r2SCAN and r2SCAN+rVV10 gives Sn2SrTe3 (P-3m1, #164) a static permittivity of 121.0.